compound & space group & system & method & remark & result & experiment \\
\hline
MnCoPd₃Ni₃ intermetallic & P-4m2 & - & PBE & - & DOS near E_F (about ±0.2 eV) 1.101 states/eV per atom; spin polarization near the Fermi level -67.49 %; largest on-site spin moment 3.816 μ_B & - \\
RuNi3Ge4 & Pm & - & PW91 & - & DOS near E_F (about ±0.2 eV) 0.289 states/eV per atom & - \\
lanthanum silver copper silicide (La₂AgCuSi₂) & P-6m2 & ε_[0001] = +0.8%, uniaxial & PBE+D3 & - & DOS near E_F (about ±0.2 eV) 0.647 states/eV per atom; strain energy 0.446 meV/atom; uniaxial stress (+ tensile, − compressive) 0.579 GPa & - \\
TaRuRhCo intermetallic & Pmmm & - & PBE & - & DOS near E_F (about ±0.2 eV) 0.887 states/eV per atom; avg. Fermi velocity v_F 3.848 10⁵ m/s & - \\
γ-Fe & - & - & LDA & not the ground state & DOS near E_F (about ±0.2 eV) 1.541 states/eV per atom; avg. Fermi velocity v_F 3.948 10⁵ m/s; largest on-site spin moment 0.001 μ_B; spin polarization near the Fermi level -5.70 % & ordered moment = 0.7 μB (γ, for Fe, neutron diffraction) \\
CGe₂Si₃ & P3m1 & under biaxial strain of +3% in the (0001) plane, other dimensions fixed & PBEsol & - & DOS near E_F (about ±0.2 eV) 0.105 states/eV per atom & - \\
AlAg intermetallic & Pm-3m & - & PBEsol & - & DOS near E_F (about ±0.2 eV) 0.454 states/eV per atom; avg. Fermi velocity v_F 8.458 10⁵ m/s & - \\
AsB₄N₂P & P1 & ε_[001] = +1%, uniaxial & PBE & - & DOS near E_F (about ±0.2 eV) 0.132 states/eV per atom; strain energy 0.724 meV/atom; uniaxial stress (+ tensile, − compressive) 2.087 GPa & - \\
LiHfAu₂ intermetallic & Fm-3m & at 2 gigapascals & LAK & - & DOS near E_F (about ±0.2 eV) 0.519 states/eV per atom; avg. Fermi velocity v_F 7.003 10⁵ m/s & - \\
AgAuCuSn intermetallic & P3m1 & (0001) plane strained biaxially by -1% & PBEsol & - & DOS near E_F (about ±0.2 eV) 0.392 states/eV per atom; avg. Fermi velocity v_F 9.141 10⁵ m/s; average in-plane stress (σ_xx + σ_yy)/2 (tensile > 0) -1.344 GPa & - \\
TiWAl₂ intermetallic & Pmmm & [001], [010] shear strain component = +4.5% & PBEsol & - & DOS near E_F (about ±0.2 eV) 0.524 states/eV per atom; avg. Fermi velocity v_F 4.157 10⁵ m/s; strain energy 11.51 meV/atom; τ 5.333 GPa & - \\
Cr₃SeTe₂ & P-6m2 & fixed V₃Te₂Se cell & PBEsol & - & DOS near E_F (about ±0.2 eV) 0.669 states/eV per atom; spin polarization near the Fermi level 22.03 %; largest on-site spin moment 3.629 μ_B & - \\